First-principles data

Task: estimate the DFT (r2SCAN) result for tetragonal Co2AlSi3 (P-4m2, #115).
Answer: mass per unit volume 4.87 g/cm³, signed distance to the hull of all other phases (positive above) 45 meV/atom, cohesive energy of the solid 4.88 eV/atom and total DOS at the Fermi energy 0.46 per eV per atom

Task: estimate the DFT-PBE result for Cs2Pt3Se4 (Fmmm).
Answer: enthalpy of formation -0.72 eV/atom